Simulation summary

4H-SiC in P6_3mc, No. 186, interstitial platinum, net spin 1 μB at charge +1 and 0 μB at charge 0 / HSE06 (remark: such values missed their lab check) / full width at half maximum of the emission band at 0 K for electron capture at charge +1 0.41 eV / PL band width W(0 K) for hole capture by the 0 state 0.31 eV
Ge–Si bond oxidation reaction between GeH2(SiH3)-SiH3 (cluster representation of SiGe) and the aqueous H2O2/NH3 system, 3 further explicit waters, etchant at 1 mol/L, its parts already together, multistep oxidation / ωB97M-V/SMD//B3LYP-D4 (remark: this method missed its lab check) / ΔE_elec of the reactant complex vs. separated reactants -25.3 kJ mol⁻¹ / relative electronic energy of TS1 (Si–O bond forming, separated reactants = 0) -3.1 kJ mol⁻¹ / electronic energy of the first intermediate relative to the separated reactants (with the bond whole) -15.6 kJ/mol / electronic energy of TS2 (Ge-Si bond cleavage) relative to the separated reactants 15.2 kJ mol⁻¹ / electronic energy of the second intermediate relative to the separated reactants (with the bond broken and nothing in its place) -7.8 kJ/mol / E_elec(PC) rel. to isolated reactants -453.3 kJ mol⁻¹
a-SiO2 on monolayer MoS2, Si atom (bonded to 4 O at 1.61 to 1.62 Å; 7.1 Å into the amorphous SiO2 from the interface) in a stack / r²SCAN ΔSCF on HSE06+D3(BJ) geometries (remark: atoms' shifts narrowly missed their lab check; one small model of the interface; the frozen core made Si's shifts 12% too large in test molecules) / Si 2p CLS vs. mean BE inside a-SiO2 -0.08 eV
L12 Al3Sc, copper substituting for scandium / r2SCAN (remark: not checked against measurements) / lowest eigenvalue of the elastic dipole tensor (positive for lattice expansion) -2.9 eV / second-largest principal component of the elastic dipole tensor (positive if the defect expands the lattice) -2.9 eV / largest principal value of the elastic dipole tensor (positive for lattice expansion) -1.5 eV
ferroelectric orthorhombic ZrO2, lanthanum substituting for zirconium / HSE06 / closest lanthanum–oxygen distance, charge state +1 2.31 Å / off-centre displacement of the La atom at charge +1 0.22 Å / closest lanthanum–oxygen distance, charge state -1 2.24 Å / off-centre displacement of the La atom at charge -1 0.13 Å
one additional H atom incorporated in an amorphous Ru50Ta50 matrix, mean over cells, at the most stable site / r2SCAN (remark: a learned potential made the glass) / distance from H to the nearest host atom 1.95 Å / coordination number of H 4
bare TiN(100) slab, reaction MoO2Cl2 → MoO2Cl* + Cl*, 1.16 nm² cell, gas at 10 Pa / transition-state theory on rev-vdW-DF2//r²SCAN+rVV10 (remark: this method missed its lab check on sticking probabilities; the product can fall back, so it assumes a further step that takes 1 s) / base-10 logarithm of the per-site net rate in s⁻¹ at 150 °C, assuming no competing reactions -6.9 / base-10 logarithm of the per-site net rate in s⁻¹ at 250 °C, assuming no competing reactions -5.5 / base-10 logarithm of the per-site net rate in s⁻¹ at 350 °C, assuming no competing reactions -4.6 / base-10 logarithm of the per-site net rate in s⁻¹ at 450 °C, assuming no competing reactions -3.9
oxygen atom at a regular site near the amorphous Al2O3/amorphous InGaZn4O7 interface, 6.7 Å into the amorphous InGaZn4O7 from interface 2, total charge +1, reaction: O-H → H on another O, sought towards the channel's middle / r²SCAN + harmonic transition-state theory (remark: one path at one site in one model; the products have a lower arrangement; only H's modes are counted; no tunnelling; not checked against measurements) / reverse-rate isotope ratio, H over D, at T = 125 °C 3.7 / reverse-rate isotope ratio, H over D, at T = 400 °C 2.4
WOCl4* + H* -> WOCl3* + HCl* on W (110) / r²SCAN+rVV10//rev-vdW-DF2 (remark: the same calculation in rev-vdW-DF2 missed its lab check; the barrier may be far too high, as the path may not begin at the reactant's lowest pose; only an estimate, as no saddle converged) / E_act vs. separately adsorbed reactants 2.20 eV
amorphous In-Zn oxide (In:Zn = 1:2), O atom (of those within 4 Å) whose 1s level changes most at interstitial H (charge -1) / HSE06 ΔSCF on r²SCAN geometries (remark: not checked against measurements; a learned potential made the glass; without the cell's charged background, about 0.2 eV higher per unit of positive charge; some sites may ionize in a larger cell; some sites aren't minima in HSE06; some sites include a lasting rearrangement of the glass; most sites probably have a lower form) / O 1s core-level shift (CLS) averaged over 8 sites and referenced to the mean O binding energy in the defect-free film -0.10 eV / XPS binding-energy shift of O 1s from the oxygen average in the defect-free film (lowest value among 8 sites) -0.53 eV / highest O 1s core-level shift among 8 sites, relative to the mean O 1s binding energy of the defect-free film 0.34 eV
gaseous Sn(tBu), name: (tert-butyl)tin / ωB97X-D3(BJ) / Sn–C interatomic distance (central atom to ligand) 2.198 Å
a-Si3N4 (NH2 areal density = 4.3 nm⁻², NH areal density = 4.3 nm⁻²), etch step (*N)2(*NH)SiF + HF(g) + H2O(g) → (*N)(*NH)SiF2 + *NH + H2O(g) (HF breaking the Si-N back bond (to *N), with H2O as the proton's relay), at the Si that starts bonded to F at 1.61, N at 1.70, N at 1.78 and N at 1.82 Å, whose 1.78 Å bond breaks, 1.16 nm² cell / transition-state theory on RPBE//r²SCAN+rVV10 (remark: r2SCAN+rVV10 missed its lab check on barriers; a lower path may exist; its edge-sharing tetrahedra may be unusually reactive; one patch of a glass that a learned potential made; one site of one small amorphous model; the surface is metastable, as it has a lower form) / log10 of the rate constant in s⁻¹ for passage from the adsorbed state through the TS at 25 °C -18.3 / log10 of the rate constant in s⁻¹ for passage from the adsorbed state through the TS at 250 °C -5.5 / log10 of the rate constant in s⁻¹ for passage from the adsorbed state through the TS at 600 °C 1.3